Simulation summary

Formula, System, Method, Remark, "Surface excess stress per side of the slab, parallel to the 7.11 Å cell axis (negative if compressive) [N/m]", "Surface excess stress per side of the slab, at right angles to the 7.11 Å cell axis (negative if compressive) [N/m]", "Absolute off-diagonal in-plane component of the excess stress tensor per face, with one axis along the 7.11 Å cell edge [N/m]"
unsupported 5-cation-layer (111) slab cleaved from ferroelectric o-HfO2 (Pca21), "polar axis c, with 4 × (O replaced by 2 F) on each face per 45 Å² cell", r2SCAN+rVV10, not checked against measurements; includes the effect of the field from its faces' net charge, 0.46, -0.14, 0.22